DFT results

Calculations on the reaction HfCp2Cl2 → Hf(C5H5)2Cl* + Cl* (HfCp2Cl2 = dichlorobis(cyclopentadienyl)hafnium) on a-Al2O3 slab with 7.2 surface OH per nm² (supercell area 1.11 nm², p_gas = 10 Pa) with transition-state theory on HSE06-D3(BJ)//r2SCAN+rVV10 (remark: r2SCAN+rVV10 missed its lab check on sticking probabilities; one patch of a glass that a learned potential made; the slab has a lower form) yield a log10 of the surface reaction rate constant relative to the adsorbed state, k in s⁻¹, T = 250 °C of 10.7.